{"formula": "LiCuHfBr6", "sg": "R3", "xc": "PBEsol+U+D3(BJ)", "remark": "doubtful: it includes the strain energy of another functional's geometry", "ΔE_mix vs. R-3 Cu2HfBr6 and R-3 Li2HfBr6 [meV/atom]": 1.888}